DFT results

When α-NaOH (Cmcm) is calculated with G₀W₀@r²SCAN, before the exciton, the calculated fundamental gap from G0W0 without electron–hole interaction is 6.88 eV.

We ran the learned potential PET-MAD, at its own relaxed structure and not DFT's on NaPtO2 (Pmmm, orthorhombic) and found that its MLIP-relaxed volume is 11.71 A^3/atom, its ΔEf (MLIP-only relaxation) is -1.033 eV per atom and its energy above hull (E_hull) from relaxation with only a machine learning interatomic potential is 135 meV/atom.

When LuCl3 (lutetium trichloride) (P63/mmc, hexagonal) is calculated with an optimally tuned hybrid with spin-orbit coupling, the calculated band gap is 6.7 eV.

We ran r²SCAN on NaSeO2F (Cc, monoclinic) and found that its formation enthalpy is -1.6 eV per atom.

When Cd4AlPS4 (I-4, tetragonal) is calculated with HSE06, the calculated smallest valence-to-conduction band separation at the same k-point is 2.13 eV.

We ran r²SCAN+rVV10 on CeCd2O2F4 (P-3m1, trigonal) and found that its formation enthalpy is -2.9 eV per atom.

We ran r²SCAN+rVV10 on Pb2SBr2 (R-3m) and found that its calculated Kane energy EP of the lowest direct interband transition is 0.56 eV and its calculated blueshift of the optical absorption onset from the electronic band gap is 0.68 eV.

When Pd3Po2 (R32, rhombohedral) is calculated with r²SCAN, the total magnetic moment per atom is 0.0 μB/atom.

When Cs3LaCl6 (Fm-3m, cubic) is calculated with r²SCAN+rVV10 (remark: without LO-TO splitting), the top zone-centre optical mode is 282 cm-1.

We ran r²SCAN on MgHgO2 (R-3m, rhombohedral) and found that its me* is 0.48 mₑ.

When Li3Y3PbBi2 (P-6m2, hexagonal) is calculated with r²SCAN, the calculated band gap is 0.0 eV.

We ran linear response in PBEsol on LaYTe (I4/mmm, tetragonal) and found that its electron-phonon coupling constant is 0.44.

When MoSeBr (F-43m) is calculated with optB86b-vdW, the formation enthalpy is -0.6 eV per atom.

We ran r²SCAN on hexagonal mercury monoxide and found that its formation enthalpy is -0.4 eV per atom. Experiment gives it a formation enthalpy of -0.469 eV/atom (yellow, hexagonal).

When Cs2NiAs2 (Cmcm, orthorhombic) is calculated with an independent-particle absorption spectrum (r²SCAN+rVV10, shifted to HSE06's gap), the Δn(589 nm) is 1.270, the n(589 nm) is 3.69 and the calculated blueshift of the optical absorption onset from the electronic band gap is 0.20 eV.

When LiCa3AsO6 (R-3c) is calculated with r²SCAN, the mass per unit volume is 3.95 g/cm3, the energy relative to competing phases is 12 meV/atom and the cohesive energy Ec is 5.16 eV per atom.

We ran r²SCAN on YbAuCd (P-62m, hexagonal) and found that its mass per unit volume is 11.67 g/cm3, its energy relative to competing phases is -28 meV/atom, its cohesive energy Ec is 2.88 eV per atom and its density of states at the Fermi energy is 0.79 per eV per atom.

When Ca4GeS5 (I4, tetragonal) is calculated with r²SCAN, the formation enthalpy is -2.0 eV per atom.

When LiPtH2 (Pmmm) is calculated with r²SCAN, the volume per atom is 9 A^3/atom.

When CuNbO2 (P-6m2) is calculated with r²SCAN+rVV10, the volume per atom is 12 A^3/atom.

We ran r²SCAN on MgGaCl3 (Pnma) and found that its volume per atom is 24 A^3/atom.

When Na3YF6 (P-1) is calculated with r²SCAN, the mass per unit volume is 3.53 g/cm3, the energy relative to competing phases is 31 meV/atom and the cohesive energy Ec is 4.82 eV per atom.

When Li2PtAg2 (R-3m, rhombohedral) is calculated with r²SCAN, the electrical resistivity due to phonon scattering at room temperature in the direction of highest conductivity, calculated with r²SCAN is 2.91 μΩ cm, the maximum-to-minimum directional resistivity ratio from the r²SCAN functional is 6.59, the Ziman resistivity ρe-ph at T = 77 K (r²SCAN) is 0.73 μΩ cm, the r2SCAN phonon-limited TCR at room temperature is 0.362 % per K, the electron transport lifetime τtr at room temperature (Drude model, r2SCAN) is 23.7 fs and the unscreened plasma frequency ωp from the r²SCAN functional is 7.13 eV.

When Sr3Sc2O5I2 (I4/mmm, tetragonal) is calculated with r²SCAN+rVV10, the electron DOS mass is 1.45 mₑ, the lightest principal electron mass is 0.57 mₑ, the splitting between the lowest and next conduction bands at the conduction band minimum is 0.25 eV, the hole DOS mass is 4.39 mₑ, the minimum eigenvalue of the hole effective-mass tensor is 0.81 mₑ and the energy separation between the highest and second-highest valence bands at the VBM k-point is 0.00 eV.

When K2HgO2 (I4/mmm) is calculated with r²SCAN, the total (electronic + ionic) dielectric constant is 6.

When SrW2P2 (P-6m2) is calculated with PBE, the total magnetic moment per atom is 0.0 μB/atom.

When Li6Zr2O7 (C2/c, monoclinic) is calculated with r²SCAN, the hole effective mass in the heaviest direction is 8.92 mₑ, the energy separation between the highest and second-highest valence bands at the VBM k-point is 0.09 eV, the smallest vertical gap to the next band up among states near the conduction band edge is 0.00 eV, the minimum splitting between the top two valence bands near the VBM is 0.00 eV, the abs(Ec↑ − Ec↓) is 0.00 eV and the absolute VBM offset between spin channels is 0.00 eV.

When YRhGa2 (Cmcm, orthorhombic) is calculated with PBEsol, the lowest principal resistivity ρ_min at room temperature (phonon scattering only) is 46.13 μΩ cm, the resistivity anisotropy ρ_max/ρ_min is 1.12, the ρph(77 K) from Ziman's resistivity formula is 9.88 μΩ cm, the temperature coefficient of the phonon-limited resistivity at room temperature is 0.35 % per K, the Drude relaxation time at room temperature is 4.7 fs and the plasma frequency (PBEsol) is 4.63 eV.

We ran r²SCAN+rVV10 on K2SnAs2 (Ibam, orthorhombic) and found that its total (electronic + ionic) dielectric constant is 12.

We ran r²SCAN+rVV10 on BaPdSi (P213, cubic) and found that its formation enthalpy is -0.8 eV per atom.

When Pr4Sc3Rh5O18 (P21, monoclinic) is calculated with r²SCAN, the high-frequency dielectric constant is 7.91, the lowest optic-mode frequency ω_opt,min is 36 cm-1, the maximum zone-center phonon frequency with LO-TO splitting is 722 cm-1, the maximum principal refractive index n_max is 2.93 and the largest principal component of the Born dynamical charge on scandium is 6.12 e.

When Ag2HgI4 (silver mercuric iodide) (I-42m, tetragonal) is calculated with r²SCAN+rVV10, the total magnetic moment per atom is 0.0 μB/atom.